DFT results

Within r²SCAN, Ba2ZnO3 (C2/c) is found to have a static k value of 15.5.